orthorhombic Pb₅S₂Se₃(100) in Immm, 8.5 Å slab
functional: DFT-HSE06
surface energy: 0.22 J/m^2

monoclinic Al₂In₃P₃Sb₂(010) in Cm, 4.2 Å slab
functional: r2SCAN+rVV10+SOC
remark: doubtful: it includes the strain energy of another functional's geometry
surface energy: 0.61 J/m^2

cubic IrNbMg₂(110) in F4̄3m, 4.5 Å slab
functional: N12
remark: doubtful: it includes the strain energy of another functional's geometry
surface energy: 1.72 J/m^2

monoclinic V₂Nb₂C₃(001) in C2/m, 10.0 Å slab
functional: DFT-r2SCAN
surface energy: 2.36 J/m^2

rhombohedral RhV₂C(112̄0) in R3m, 5.7 Å slab
functional: MACE-MPA-0 (machine-learned potential)
surface energy: 2.82 J/m^2

monoclinic TiZrGeSi₃(100) in C2, 8.7 Å slab
functional: r2SCAN+rVV10
remark: doubtful: it includes the strain energy of another functional's geometry
surface energy: 1.74 J/m^2

Ti3TaCoAl5 in P4mm, (110) surface, 4.0 Å film
functional: DFT-PBEsol
remark: doubtful
surface energy: 1.96 J/m^2

trigonal NbTaC(112̄0) in P3m1, 4.7 Å slab
functional: DFT-r2SCAN
surface energy: 3.37 J/m^2

Zr2NbAu in P4/mmm, (110) surface, 9.7 Å film
functional: DFT-PBEsol
surface energy: 1.82 J/m^2

tetragonal Ga₃Nb₅(101) in I4/mcm, 6.8 Å slab
functional: r2SCAN+SOC
remark: doubtful: it includes the strain energy of another functional's geometry
surface energy: 2.26 J/m^2

CaAg2Ga in R-3m, (10-10) surface, 7.8 Å film
functional: r2SCAN+D3(BJ)
surface energy: 0.96 J/m^2

rhombohedral Mo₆Ta(112̄0) in R3̄, 5.9 Å slab
functional: PET-OMat-S (machine-learned potential)
surface energy: 2.94 J/m^2